Calculated properties

Formula & Case & Method & Remark & Result \\
\hline
gaseous GeOF2 & name: difluorooxogermanium & binary-encounter-Bethe (BEB) theory on G0W0 levels//ωB97X-D3(BJ) & not checked against measurements & electron energy at the ionization cross section maximum 100 eV \\
InGaAs2 & recoiling Ga atom, CuAu-ordered zinc blende structure, bonded to 4 As, 144-atom cell at 0 K, kicked along [-0.75 1 0.93], 65° from pointing at a bonded neighbour, on a line that passes 2.0 Å from the In atom 3.6 Å ahead, one trajectory after a recoil of 8.29 eV & HSE06 on r2SCAN geometries & not checked against measurements & stored energy of the relaxed damage 4.89 eV \\
In dangling bond with two As and two O back-bonds close to the interface between Al₂O₃ and the In-terminated InAs(001) surface & 1.0 Å into the InAs from interface 1, the upper cation-terminated (001) face of InAs against Al2O3, total charge 0, reaction: In• + H2O → In-OH + H & RPBE & one path at one site in one model; the released atom ends up bonded, not free; the climb out of an intermediate well exceeds this barrier; more than one step, with one saddle converged; no saddle lies above both ends; not checked against measurements & reverse barrier 0.00 eV \\
corundum (Al₂O₃) & Hg_{Al}, total magnetic moment 1 μB for q = 0 and 0 μB for q = -1 & HISS & such values missed their lab check & ΔE_rel at q = 0, initial geometry q = -1 1.26 eV; dimensionless Huang–Rhys coupling constant S for the defect relaxing in charge state 0 from its charge -1 geometry 43; energy of the effective phonon mode at charge 0, 1D configuration coordinate for the 0/-1 transition 22 meV; ΔE_rel at q = -1, initial geometry q = 0 1.43 eV; dimensionless Huang–Rhys coupling constant S for the defect relaxing in charge state -1 from its charge 0 geometry 53; energy of the effective phonon mode at charge -1, 1D configuration coordinate for the 0/-1 transition 21 meV \\
bare Ru(0001) & band of the umbrella of CH3 bonded to N (mixed with the antisymmetric deformation of CH3 bonded to N; 2 modes per cell) at the reacting site before the step NMe2* → MeN=CH2* + H* (earlier: NMe2 is adsorbed alone), 1.0 nm² cell & r2SCAN+rVV10 & such values missed their lab check in r2SCAN+rVV10 & harmonic wavenumber of the lowest mode in the band 1423 cm⁻¹; max. harmonic freq. in the band 1449 cm⁻¹ \\
α-cristobalite SiO₂(101) with 4.9 F atoms per nm² & ligand transfer F* + ZrCl4 → Cl* + ZrFCl3, which hands Cl to a top Si atom (originally bonded to 3 O and 1 F), 1.63 nm² supercell & r2SCAN+rVV10 & not checked against measurements & ΔE_ads before reaction (negative if bound) -0.47 eV; reaction energy from the separated reactants to the separated products 0.34 eV; energy of the adsorbed products relative to the separated reactants, before desorption -0.18 eV; energy change on desorption of the gaseous product 0.52 eV \\
cation-deficient wurtzite AlN with 2.08% of cation sites vacant to compensate O on 6.25% of anion sites & (0001) film at +3% biaxial strain, Al47N45O3 cell, uniform polarization reversal through the layered hexagonal structure & LDA & not checked against measurements & polarization reversal barrier 163.1 meV per formula unit; total energy change on polarization reversal with the dopant configuration frozen 0.0 meV per formula unit \\
otherwise clean InAs(110) & reaction CH3* + H* → CH4(g) (recombinative desorption) at two top atoms that face each other across a trough (In-CH3 and As-H), 1.57 nm² cell & transition-state theory on rev-vdW-DF2//r2SCAN+rVV10 & r2SCAN+rVV10 missed its lab check on barriers & log k (base 10, s⁻¹), 400 °C 5.8; log k (base 10, s⁻¹), 550 °C 7.0; log k (base 10, s⁻¹), 700 °C 7.7 \\
NH₂/OH/NH-terminated a-Si₂N₂O (1.7, 3.4 and 3.4 groups/nm², respectively) & etch step (*N)(*O)2Si(OH) + H2O(g) → (*O)2Si(OH)2 + *NH (H2O breaking the Si-N back bond), scission of the 1.71 Å bond at the Si with starting bonds Si-O 1.62, 1.63, 1.63 Å and Si-N 1.71 Å, in-plane cell area 1.18 nm² & r2SCAN+rVV10 & one patch of a glass that a learned potential made; one site of one small amorphous model; the surface is metastable, as it has a lower form & Si-O distance at the transition state (a bond that the reaction forms) 2.13 Å; N-H distance at the transition state (a bond that the reaction forms) 1.24 Å; oxygen–hydrogen separation in the transition state for the bond that breaks 1.27 Å; silicon–nitrogen separation in the transition state for the bond that breaks 1.83 Å; lower bound on the magnitude of the TS imaginary frequency 1031 cm⁻¹ \\
the reactant complex of the gas-phase ligand exchange Ru(CH3)Cp(CO)2 + AlCl3 → RuCpCl(CO)2 + Al(CH3)Cl2 & singlet & ωB97X-D3(BJ) & - & r(Ru–C) of the scissile bond 2.13 Å; Ru-C Mayer bond order (bond broken by the reaction) 0.94; r(Al–Cl) of the scissile bond 2.11 Å; Al-Cl Mayer bond order (bond broken by the reaction) 1.11; r(Ru–Cl) for the bond made in the reaction 4.31 Å; Ru-Cl Mayer bond order (bond formed by the reaction) 0.00 \\
Y_i in a-SiCN:H ([H] = 21 at.%) & total cell charge +3, mean over cells of the lowest-energy site & r2SCAN & this method missed its lab check; the glass is a bond-switching model; the guest binds to a flaw of the glass in some cells & minimum interatomic distance to Y 2.21 Å \\
amorphous In-Zn oxide (In:Zn = 1:2) & Zn atom (bonded to 3 O and 1 H; to 4 O without the defect; 1.70 Å from the defect) at an O vacancy holding one H (charge -1; as H on metal; the missing O was bonded to 5 Zn; nearest metals Zn at 1.8 Å, Zn at 1.9 Å, Zn at 2.1 Å, Zn at 2.2 Å and Zn at 2.3 Å) & r2SCAN & such values missed their lab check; a learned potential made the glass; it may ionize in a larger cell; metals trap two of the electrons, and in HSE06 such forms are almost never as stable as charge +1 & nuclear quadrupole coupling constant C_Q of ⁶⁷Zn 34.9 MHz; ηQ 0.18 \\